[r²SCAN] Br1 O2 Ra1 Sb1 (space group Cmcm): average Bader charge of Ra = 1.64 e, average Bader charge of Sb = 1.85 e, average Bader charge of O = -1.34 e, average Bader charge of Br = -0.81 e
[r²SCAN] Bi1 Pd5 Pt6 (space group Immm): average Bader charge of Pd = 0.08 e, average Bader charge of Pt = -0.23 e, average Bader charge of Bi = 0.97 e
[r2SCAN+rVV10] C₁₂H₁₈Cl₄N₄Zn (space group P1̄): average Bader charge of N = -1.33 e, average Bader charge of H = 0.21 e, average Bader charge of Zn = 1.15 e, average Bader charge of C = 0.26 e, average Bader charge of Cl = -0.70 e
[r²SCAN] Nb1 Si2 Ti2 (space group P4/mbm): average Bader charge of Ti = 1.23 e, average Bader charge of Nb = 0.37 e, average Bader charge of Si = -1.42 e
[r²SCAN] K3TiO3(NH2) (space group P-1): average Bader charge of K = 0.84 e, average Bader charge of Ti = 2.13 e, average Bader charge of O = -1.31 e, average Bader charge of N = -1.42 e, average Bader charge of H = 0.36 e
[r2SCAN+rVV10] Al1 As3 Cl4 S5 (space group P2₁/m): average Bader charge of Al = 2.46 e, average Bader charge of As = 0.93 e, average Bader charge of S = -0.40 e, average Bader charge of Cl = -0.81 e
[r2SCAN+U] Ac1 Np1 O6 Ti1 (space group P312): average Bader charge of Ac = 2.41 e, average Bader charge of Np = 2.67 e, average Bader charge of Ti = 2.37 e, average Bader charge of O = -1.24 e
[r²SCAN] rubidium carbonate (space group P2₁/c): average Bader charge of Rb = 0.88 e, average Bader charge of C = 2.30 e, average Bader charge of O = -1.35 e
[r²SCAN] Mg2 Sr1 Zn1 (space group Cmcm): average Bader charge of Sr = 1.25 e, average Bader charge of Mg = 0.77 e, average Bader charge of Zn = -2.79 e
[r2SCAN+rVV10] Cl6 O1 S1 Zr1 (space group P2₁/c): average Bader charge of Zr = 2.46 e, average Bader charge of O = -1.33 e, average Bader charge of S = 1.73 e, average Bader charge of Cl = -0.48 e
[r²SCAN] Sr4PbPt4O11 (space group P-1): average Bader charge of Sr = 1.61 e, average Bader charge of Pb = 1.21 e, average Bader charge of Pt = 1.12 e, average Bader charge of O = -1.10 e
[r2SCAN+U+rVV10] Cr3(PO4)4 (space group Cccm): average Bader charge of Cr = 2.09 e, average Bader charge of P = 3.87 e, average Bader charge of O = -1.36 e
[r²SCAN] Cr1 Mo1 Nb6 (space group I4/mmm): average Bader charge of Nb = 0.16 e, average Bader charge of Mo = -0.75 e, average Bader charge of Cr = -0.19 e
[r²SCAN] Cu12 Ni5 Sr2 (space group R3̄m): average Bader charge of Sr = 1.34 e, average Bader charge of Ni = -0.16 e, average Bader charge of Cu = -0.16 e
[r²SCAN] Pd3CuAg2 (space group Cmmm): average Bader charge of Pd = -0.17 e, average Bader charge of Cu = 0.27 e, average Bader charge of Ag = 0.12 e
[r2SCAN+U] Br6 Cs1 Pu1 Sc1 (space group P312): average Bader charge of Cs = 0.89 e, average Bader charge of Sc = 1.83 e, average Bader charge of Pu = 1.68 e, average Bader charge of Br = -0.73 e